Simulation summary

NiSi (Pnma), Cr migration by the interstitial mechanism, axes b < a < c by RPBE on r2SCAN geometries -> local magnetic moment on Cr in the transition state 2.14 Bohr magnetons
nickel monoaluminide (Pm-3m), vacancy-mediated Cr diffusion, Ni-site substitutional–vacancy pair, vacancy also on the Ni site by RPBE on r2SCAN geometries -> magnetic moment of Cr in the lowest-energy state 2.62 Bohr magnetons